compound & case & theory & remark & length of the shortest adsorbate-to-surface Mg-Ru bond [Å] \\
\hline
MgCp2 adsorbed on bare Ru(0001) & associative (non-dissociative) adsorption at 0.99 nm⁻² & rev-vdW-DF2 & partly dissociated, with a bond stretched by over 18% & 2.60 \\